Within r2SCAN, MgPd₂Cu in I4/mmm, tetragonal is found to have a ratio of absorption cross-section to particle volume for a small sphere suspended in water at wavelengths of 400 to 700 nm of 21 μm²/μm³ and a ratio of absorption cross-section to particle volume for a small sphere suspended in water at wavelengths of 700 to 1350 nm of 4.5 μm²/μm³.
Y₂PdPtAl₄ in Amm2, orthorhombic was studied in r2SCAN, where its ratio of absorption cross-section to particle volume for a small sphere suspended in water at wavelengths of 400 to 700 nm equals 18 μm²/μm³ and its ratio of absorption cross-section to particle volume for a small sphere suspended in water at wavelengths of 700 to 1350 nm equals 5.3 μm²/μm³.
LaPdCuGe2 in I-4m2 was studied in r2SCAN, where its ratio of absorption cross-section to particle volume for a small sphere suspended in water at wavelengths of 400 to 700 nm equals 19 μm²/μm³ and its ratio of absorption cross-section to particle volume for a small sphere suspended in water at wavelengths of 700 to 1350 nm equals 8.5 μm²/μm³.
Within r2SCAN, Mg₅Ag₄ in I4/mmm, tetragonal is found to have a ratio of absorption cross-section to particle volume for a small sphere suspended in water at wavelengths of 400 to 700 nm of 12 μm²/μm³ and a ratio of absorption cross-section to particle volume for a small sphere suspended in water at wavelengths of 700 to 1350 nm of 3.7 μm²/μm³.
Within r2SCAN, ScTiAl₆ in P4/mmm, tetragonal is found to have a ratio of absorption cross-section to particle volume for a small sphere suspended in water at wavelengths of 400 to 700 nm of 12 μm²/μm³ and a ratio of absorption cross-section to particle volume for a small sphere suspended in water at wavelengths of 700 to 1350 nm of 6.8 μm²/μm³.
Within r2SCAN, YZr₂Cu₄Ge₄ in Immm, orthorhombic is found to have a ratio of absorption cross-section to particle volume for a small sphere suspended in water at wavelengths of 400 to 700 nm of 11 μm²/μm³ and a ratio of absorption cross-section to particle volume for a small sphere suspended in water at wavelengths of 700 to 1350 nm of 4.8 μm²/μm³.
LaPd₆Si₆ in Ibam, orthorhombic was studied in r2SCAN, where its ratio of absorption cross-section to particle volume for a small sphere suspended in water at wavelengths of 400 to 700 nm equals 14 μm²/μm³ and its ratio of absorption cross-section to particle volume for a small sphere suspended in water at wavelengths of 700 to 1350 nm equals 4.9 μm²/μm³.
Within r²SCAN+rVV10, Ba₄GeSeBr₂ in P2/m, monoclinic is found to have a ratio of absorption cross-section to particle volume for a small sphere suspended in water at wavelengths of 400 to 700 nm of 12 μm²/μm³ and a ratio of absorption cross-section to particle volume for a small sphere suspended in water at wavelengths of 700 to 1350 nm of 6.0 μm²/μm³.
La₄Ga₂O in I4/mmm, tetragonal was studied in r2SCAN, where its ratio of absorption cross-section to particle volume for a small sphere suspended in water at wavelengths of 400 to 700 nm equals 21 μm²/μm³ and its ratio of absorption cross-section to particle volume for a small sphere suspended in water at wavelengths of 700 to 1350 nm equals 6.2 μm²/μm³.
LaAuCd₂ in Cmcm, orthorhombic was studied in r2SCAN, where its ratio of absorption cross-section to particle volume for a small sphere suspended in water at wavelengths of 400 to 700 nm equals 16 μm²/μm³ and its ratio of absorption cross-section to particle volume for a small sphere suspended in water at wavelengths of 700 to 1350 nm equals 4.9 μm²/μm³.
Within r²SCAN+U, GaCr₂O₆ in P4₂/mnm, tetragonal is found to have a ratio of absorption cross-section to particle volume for a small sphere suspended in water at wavelengths of 400 to 700 nm of 10 μm²/μm³ and a ratio of absorption cross-section to particle volume for a small sphere suspended in water at wavelengths of 700 to 1350 nm of 16 μm²/μm³.
Ce₂Ir₃Be in R3̄m, rhombohedral was studied in r2SCAN, where its ratio of absorption cross-section to particle volume for a small sphere suspended in water at wavelengths of 400 to 700 nm equals 9.5 μm²/μm³ and its ratio of absorption cross-section to particle volume for a small sphere suspended in water at wavelengths of 700 to 1350 nm equals 3.1 μm²/μm³.
Ti₄InC₂ in R3̄m, rhombohedral was studied in r2SCAN, where its ratio of absorption cross-section to particle volume for a small sphere suspended in water at wavelengths of 400 to 700 nm equals 13 μm²/μm³ and its ratio of absorption cross-section to particle volume for a small sphere suspended in water at wavelengths of 700 to 1350 nm equals 5.5 μm²/μm³.
Within r2SCAN, CaLa₅Ga₃ in P6₃/mcm, hexagonal is found to have a ratio of absorption cross-section to particle volume for a small sphere suspended in water at wavelengths of 400 to 700 nm of 16 μm²/μm³ and a ratio of absorption cross-section to particle volume for a small sphere suspended in water at wavelengths of 700 to 1350 nm of 4.3 μm²/μm³.
EuPdCd in Pnma, orthorhombic was studied in r2SCAN, where its ratio of absorption cross-section to particle volume for a small sphere suspended in water at wavelengths of 400 to 700 nm equals 24 μm²/μm³ and its ratio of absorption cross-section to particle volume for a small sphere suspended in water at wavelengths of 700 to 1350 nm equals 6.1 μm²/μm³.
Cr3Si in Pm-3n was studied in r2SCAN, where its ratio of absorption cross-section to particle volume for a small sphere suspended in water at wavelengths of 400 to 700 nm equals 8.6 μm²/μm³ and its ratio of absorption cross-section to particle volume for a small sphere suspended in water at wavelengths of 700 to 1350 nm equals 3.1 μm²/μm³.